DFT results

At the B3PW91 level, Bi substituting for Ti in LiNbO3-type MgTiO3 in R3c (1 in 8) shows a calculated gap between filled and empty levels of 1.351 eV, a net spin moment of the cell of 1 μB and a largest spin moment on one atom of 0.187 μB.
At the BEEF-vdW level, N on the O site (1-fold site) in O$_2$Se in P2$_1$2$_1$2$_1$ (1 in 16) shows a calculated gap between filled and empty levels of 0.824 eV.
At the PBEsol+D3 level, In on the Pb site in Rb$_2$PbO$_3$ (rubidium lead oxide) in Pnma (1 in 4) shows a calculated gap between filled and empty levels of 0.000 eV.
According to hybrid DFT (HSE06), a neutral P vacancy defect (next to 4 Ga) in As$_2$Ga$_3$InP$_2$ in Amm2 (32-atom cell) has a calculated gap between filled and empty levels of 0.000 eV.
At the DD-RSH-CAM level, Co on the Mg site in ringwoodite (Mg$_2$O$_4$Si) (1 in 16) shows a calculated gap between filled and empty levels of 0.000 eV, a net spin moment of the cell of 3 μB and a largest spin moment on one atom of 2.791 μB.
At the hybrid DFT (HSE06) level, a neutral Ge vacancy defect (site 5 of 11) in C$_4$Ge$_{11}$Si in Pm (48-atom cell) shows a calculated gap between filled and empty levels of 0.000 eV.
At the r2SCAN-L level, a neutral In vacancy defect (site 4 of 5) in As$_3$Ga$_3$In$_5$Sb$_5$ in Cm (32-atom cell) shows a calculated gap between filled and empty levels of 0.000 eV.
At the HSE12s level, Hf$_3$S$_5$Te$_3$Zr in Pm shows a calculated gap between filled and empty levels of 0.000 eV.